Calculated properties

According to DFT-HSE06, the vacancy–Y complex (V$_{N}$–Y$_{Al}$) in wurtzite AlN [P6$_{3}$mc, no. 186] (charge -1, spin 1, about Cs symmetry, nucleus: Al with 4 N at 1.86 to 1.90 Å, 5.32 Å from the atom with the most spin, mean of 2 alike) (remark: the ground state is unsure) has an aluminum-27 nuclear quadrupole coupling eQV_zz/h of 2.29 MHz, a quadrupole asymmetry parameter of 0.87, a net spin within the atom's Voronoi cell of 0.011 electrons, a s-projected spin magnetization within the atom's PAW sphere of 0.004 electrons, a l = 1 component of the spin population in the atom's PAW sphere of 0.004 electrons and an integrated d spin density inside the atomic PAW sphere of 0.001 electrons.